Task: estimate the PET-OMat-S (machine-learned potential) result for PtCo$_{3}$Ge$_{4}$ [Pm].
Answer: VRH shear modulus G 64.08 GPa, Young's modulus (Voigt–Reuss–Hill average) 168.3 GPa, highest phonon frequency at q = 0 for the cell used in the calculation 292.7 cm⁻¹, Poisson's ratio (Voigt–Reuss–Hill average) 0.313, speed of sound (longitudinal, polycrystalline) 4.931 km s⁻¹ and transverse sound velocity v$_{t}$ of the polycrystalline aggregate 2.572 km s⁻¹

Q: What does MACE-MPA-0 (machine-learned potential) give for In$_{4}$Ga$_{3}$N$_{7}$ [I-4m2]?
A: The VRH shear modulus G is 58.79 GPa, the Young's modulus (Voigt–Reuss–Hill average) is 152.4 GPa, the elastic constant C$_{11}$ is 221.7 GPa, the elastic constant C$_{12}$ is 44.93 GPa, the elastic constant C$_{13}$ is 102.7 GPa and the elastic constant C$_{33}$ is 175.7 GPa.

Q: What does MACE-MPA-0 (machine-learned potential) give for TiV$_{2}$Nb$_{2}$Cr$_{2}$ [C2/m]?
A: The VRH shear modulus G is 39.53 GPa, the Young's modulus (Voigt–Reuss–Hill average) is 109.9 GPa, the highest phonon frequency at q = 0 for the cell used in the calculation is 236.0 cm⁻¹, the ΔE$_{mix}$ vs. C2/m Ti$_{3}$Nb$_{2}$Cr$_{2}$ and C2/m V$_{3}$Nb$_{2}$Cr$_{2}$ is -12.80 meV atom⁻¹, the Poisson's ratio (Voigt–Reuss–Hill average) is 0.390 and the speed of sound (longitudinal, polycrystalline) is 5.559 km s⁻¹.

Q: What does MACE-MPA-0 (machine-learned potential) give for FeNi$_{5}$Pt$_{8}$In$_{2}$ [Fmmm]?
A: The VRH shear modulus G is 68.52 GPa, the Young's modulus (Voigt–Reuss–Hill average) is 183.4 GPa, the highest phonon frequency at q = 0 for the cell used in the calculation is 213.4 cm⁻¹, the ΔE$_{mix}$ vs. Pmmm Fe$_{3}$Pt$_{4}$In and Pmmm Ni$_{3}$Pt$_{4}$In is -24.05 meV atom⁻¹, the Poisson's ratio (Voigt–Reuss–Hill average) is 0.338 and the speed of sound (longitudinal, polycrystalline) is 4.289 km s⁻¹.

Q: What does PET-MAD-S 1.6 (machine-learned potential) give for Pd8Al2Sb [C2/m]?
A: The VRH shear modulus G is 37.24 GPa, the Young's modulus (Voigt–Reuss–Hill average) is 102.5 GPa, the Poisson's ratio (Voigt–Reuss–Hill average) is 0.376, the speed of sound (longitudinal, polycrystalline) is 4.303 km s⁻¹, the transverse sound velocity v$_{t}$ of the polycrystalline aggregate is 1.916 km s⁻¹ and the Θ$_{D}$ (elastic) is 259.4 K.

Task: estimate the DFT (PBEsol) result for NaCoNi$_{2}$O$_{6}$ [C2/m].
Answer: VRH shear modulus G 39.76 GPa, Young's modulus (Voigt–Reuss–Hill average) 101.0 GPa, Poisson's ratio (Voigt–Reuss–Hill average) 0.270, speed of sound (longitudinal, polycrystalline) 5.397 km s⁻¹ and transverse sound velocity v$_{t}$ of the polycrystalline aggregate 3.030 km s⁻¹

Task: estimate the MACE-MPA-0 (machine-learned potential) result for MnSnPb [Ima2].
Answer: VRH shear modulus G 22.97 GPa, Young's modulus (Voigt–Reuss–Hill average) 59.06 GPa, highest phonon frequency at q = 0 for the cell used in the calculation 124.5 cm⁻¹, ΔE$_{mix}$ vs. I4/mcm MnSn$_{2}$ and I4/mcm MnPb$_{2}$ 27.73 meV atom⁻¹, Poisson's ratio (Voigt–Reuss–Hill average) 0.286 and speed of sound (longitudinal, polycrystalline) 2.865 km s⁻¹

Task: estimate the MACE-MPA-0 (machine-learned potential) result for ScNbFeGe$_{2}$ [C2/m].
Answer: VRH shear modulus G 61.96 GPa, Young's modulus (Voigt–Reuss–Hill average) 159.8 GPa, highest phonon frequency at q = 0 for the cell used in the calculation 285.7 cm⁻¹, Poisson's ratio (Voigt–Reuss–Hill average) 0.290, speed of sound (longitudinal, polycrystalline) 5.503 km s⁻¹ and transverse sound velocity v$_{t}$ of the polycrystalline aggregate 2.994 km s⁻¹

Q: What does PET-OMat-S (machine-learned potential) give for FeCo$_{8}$Ni$_{3}$ [P-31m]?
A: The VRH shear modulus G is 92.54 GPa, the Young's modulus (Voigt–Reuss–Hill average) is 232.0 GPa, the elastic constant C$_{11}$ is 292.1 GPa, the elastic constant C$_{12}$ is 112.8 GPa, the elastic constant C$_{13}$ is 68.01 GPa and the elastic constant C$_{33}$ is 329.7 GPa.

Q: What does PET-OMAD-S (machine-learned potential) give for Ti$_{2}$WAl$_{9}$ [Fmmm]?
A: The VRH shear modulus G is 88.87 GPa, the Young's modulus (Voigt–Reuss–Hill average) is 212.2 GPa, the highest phonon frequency at q = 0 for the cell used in the calculation is 380.7 cm⁻¹, the ΔE$_{mix}$ vs. I4/mmm TiAl$_{3}$ and I4/mmm WAl$_{3}$ is -17.11 meV atom⁻¹, the Poisson's ratio (Voigt–Reuss–Hill average) is 0.194 and the speed of sound (longitudinal, polycrystalline) is 7.014 km s⁻¹.

Q: What does PET-OMat-S (machine-learned potential) give for Mn2AgAl3 [P4/mmm]?
A: The VRH shear modulus G is 62.70 GPa, the Young's modulus (Voigt–Reuss–Hill average) is 160.1 GPa, the elastic constant C$_{11}$ is 259.7 GPa, the elastic constant C$_{12}$ is 62.18 GPa, the elastic constant C$_{13}$ is 84.11 GPa and the elastic constant C$_{33}$ is 135.5 GPa.

Q: What does PET-OMat-S (machine-learned potential) give for Sc3HfC2Sb2 [P3m1]?
A: The VRH shear modulus G is 64.81 GPa, the Young's modulus (Voigt–Reuss–Hill average) is 161.7 GPa, the elastic constant C$_{11}$ is 193.0 GPa, the elastic constant C$_{12}$ is 69.24 GPa, the elastic constant C$_{13}$ is 56.68 GPa and the elastic constant C$_{33}$ is 208.7 GPa.